Mg3SSeTe (P3m1, #156), (11-20)-oriented surface, d_slab = 6.4 Å by PET-OMat-S (machine-learned potential) -> surface energy 0.39 J/m2
Nb4CN2 (I-4m2, #119), (100)-oriented surface, d_slab = 8.8 Å by r²SCAN+SOC (remark: doubtful: it includes the strain energy of another functional's geometry) -> surface energy 1.72 J/m2
hcp Rh, (0001)-oriented surface, d_slab = 4.4 Å by MEAM (force field) -> surface energy 2.53 J/m2
SnGe2S3 (P3m1, #156), (11-20)-oriented surface, d_slab = 3.8 Å by DFT (PBEsol) -> calculated band gap 1.11 eV